HSE06 run on monoclinic HfO2 (P21/c), W on Hf's site next to interstitial H, charge -1, spin 1, about C1 symmetry, nucleus: O with 2 Hf at 2.02 to 2.10 Å, 1 W at 2.04 Å and 1 H at 2.13 Å, 2.04 Å from the atom with the most spin finished: p-projected spin magnetization within the atom's PAW sphere = 0.011 electrons